compound & symmetry & system & theory & result \\
\hline
TiTaC2 & P4mm, #99 & Pb replacing Ta (PbTa) (site 1 of 3), 1 in 12 & PBEsol & density of states within about 0.4 eV of the Fermi level 0.291 states/eV per atom \\
Fe3Ge & Fm-3m, #225 & Cu replacing Fe (CuFe) (next to 8 Fe), 16.7% Cu & LDA & density of states within about 0.4 eV of the Fermi level 1.093 states/eV per atom; spin polarisation near the Fermi level -19.72 %; net spin moment of the cell 7.143 μB; largest spin moment on one atom 2.423 μB \\